First-principles data

Task: estimate the r2SCAN meta-GGA result for Y12Ni6Sn (space group Im-3).
Answer: partial DOS of Y 4d states at E_F per eV and Y atom 0.85, partial DOS of Ni 3d states at E_F per eV and Ni atom 0.43, partial DOS of Sn 5s states at E_F per eV and Sn atom 0.015 and partial DOS of Sn 5p states at E_F per eV and Sn atom 0.36

Task: estimate the r2SCAN meta-GGA result for Ca8CuZn2 (space group C2/m).
Answer: partial DOS of Ca 3d states at E_F per eV and Ca atom 0.71, partial DOS of Cu 3d states at E_F per eV and Cu atom 0.040 and partial DOS of Zn 3d states at E_F per eV and Zn atom 0.004

Q: What does r2SCAN meta-GGA give for Cr2Pd9Zn (space group P4/mmm)?
A: The partial DOS of Cr 3d states at E_F per eV and Cr atom is 1.50, the partial DOS of Pd 4d states at E_F per eV and Pd atom is 1.12 and the partial DOS of Zn 3d states at E_F per eV and Zn atom is 0.009.

Task: estimate the r2SCAN meta-GGA result for V4MnGa (space group P4/mmm).
Answer: partial DOS of V 3d states at E_F per eV and V atom 0.93, partial DOS of Mn 3d states at E_F per eV and Mn atom 0.17, partial DOS of Ga 4s states at E_F per eV and Ga atom 0.006 and partial DOS of Ga 4p states at E_F per eV and Ga atom 0.14